Simulation summary

Formula & Case & Method & Remark & Result \\
\hline
AlHMe2 adsorbed on bare cubic TaN(100), distorted & undissociated, 0.65 molecules/nm² & vdW-DF2 & the same calculation in r2SCAN+rVV10 missed its lab check; the thin slab distorts; counts from the monomer, though the vapour can be largely dimers; the surface is metastable, as it has a lower form & adsorbate binding energy E$_{b}$ (more negative = stronger binding) -2.12 eV \\
Hhfac adsorbed on Ru(0001) & Hhfac: hexafluoroacetylacetone (enol) & RPBE//rev-vdW-DF2 & the same calculation in rev-vdW-DF2 missed its lab check & adsorption energy ΔE$_{ads}$ (exothermic negative) -0.12 eV; E$_{form}$ using H$_{2}$O, CH$_{4}$, HF and H$_{2}$ gases as references 11.21 eV \\
GeH$_{4}$ adsorbate on chlorinated P2_1/c HfO$_{2}$($\bar{1}$11), 2.3 terminal and 6.9 bridging Cl nm⁻² & undissociated, 0.76 molecules/nm² & HSE06-D3//r²SCAN+rVV10 & not checked against measurements & adsorbate binding energy E$_{b}$ (more negative = stronger binding) -0.29 eV \\
adsorbed CH$_{3}$CH$_{2}$CH$_{2}$CH$_{3}$ on Si-terminated NbSi$_{2}$(10$\bar{1}$2) & - & r²SCAN+rVV10//rev-vdW-DF2 & the same calculation in rev-vdW-DF2 missed its lab check & adsorption energy ΔE$_{ads}$ (exothermic negative) -0.40 eV; formation energy relative to CH$_{4}$(g) and H$_{2}$(g) 1.81 eV \\
RuCp2 adsorbed on β-Si3N4(0001) with 6.0 NH2 and 6.0 NH per nm² & undissociated, 0.67 molecules/nm² & RPBE-D3//r²SCAN+rVV10 & not checked against measurements & adsorbate binding energy E$_{b}$ (more negative = stronger binding) -0.57 eV \\
COS adsorbed on Ir(111), with a quarter layer of O in fcc hollows (2×2) & coverage 0.98 per nm², intact & r²SCAN+rVV10 & not checked against measurements; at best metastable, as a reacted form is lower in r2SCAN+rVV10 & adsorbate binding energy E$_{b}$ (more negative = stronger binding) -1.15 eV \\
BF$_{3}$ adsorbate on non-crystalline SiO$_{2}$ with an areal density of 4.1 OH groups per nm² & undissociated, 0.69 molecules/nm² & r²SCAN+rVV10 & this method missed its lab check; one small patch, and a learned potential made the glass; the surface is metastable, as it has a lower form; at best metastable, as a reacted form is lower in r2SCAN+rVV10 & adsorbate binding energy E$_{b}$ (more negative = stronger binding) -0.85 eV \\
SiBr3I adsorbed on Mo/Si-terminated tetragonal MoSi2(110) & - & rev-vdW-DF2 & this method missed its lab check & adsorption energy ΔE$_{ads}$ (exothermic negative) -2.76 eV; E$_{form}$ using HBr, SiH$_{4}$, HI and H$_{2}$ gases as references -5.66 eV \\
TiBr4 adsorbed on bare C54-TiSi2(001) & coverage 0.64 per nm², intact & optB88-vdW & not checked against measurements; partly dissociated, with a bond stretched by over 18%; the thin slab distorts; the surface is metastable, as it has a lower form & adsorbate binding energy E$_{b}$ (more negative = stronger binding) -4.57 eV \\
4-hydroxypent-3-en-2-one (acetylacetone enol) adsorbed on the bare GaAs (110) facet & undissociated, 0.74 molecules/nm² & HSE06-D3//r²SCAN+rVV10 & the same calculation in r2SCAN+rVV10 missed its lab check & adsorbate binding energy E$_{b}$ (more negative = stronger binding) -1.12 eV \\
NF$_{2}$ on the hydroxylated (0001) face of alpha-phase Al$_{2}$O$_{3}$ bearing 15.3 bridging OH nm⁻² & undissociated, 0.73 molecules/nm² & ωB97M-V//r²SCAN+rVV10 & not checked against measurements & adsorbate binding energy E$_{b}$ (more negative = stronger binding) -0.22 eV \\
NO adsorbed on hydroxylated hexagonal La2O3(0001), with 10.0 OH per nm² & coverage 0.83 per nm², intact & ωB97M-V//r²SCAN+rVV10 & not checked against measurements; one of several forms of this termination; the surface is metastable, as it has a lower form & adsorbate binding energy E$_{b}$ (more negative = stronger binding) -0.24 eV \\
HfCl$_{4}$ adsorbate on the clean (111) surface of rhodium & undissociated, 1.01 molecules/nm² & r²SCAN+rVV10 & this method missed its lab check & adsorbate binding energy E$_{b}$ (more negative = stronger binding) -2.69 eV \\
N$_{2}$O on fluorinated wurtzite ZnO(10$\bar{1}$0) with 11.9 F/nm² & undissociated, 0.75 molecules/nm² & RPBE-D3//r²SCAN+rVV10 & not checked against measurements; the surface is metastable, as it has a lower form & adsorbate binding energy E$_{b}$ (more negative = stronger binding) -0.19 eV \\
pyridine adsorbed on Si(100)-(2×1), with one H on each dimer atom & undissociated, 0.85 molecules/nm² & HSE06-D3//r²SCAN+rVV10 & not checked against measurements & adsorbate binding energy E$_{b}$ (more negative = stronger binding) -0.34 eV \\
SiH$_{2}$I$_{2}$ adsorbate on the clean (0001) surface of cobalt & undissociated, 1.19 molecules/nm² & rev-vdW-DF2 & the same calculation in r2SCAN+rVV10 missed its lab check; at best metastable, as a reacted form is lower in r2SCAN+rVV10 & adsorbate binding energy E$_{b}$ (more negative = stronger binding) -1.09 eV \\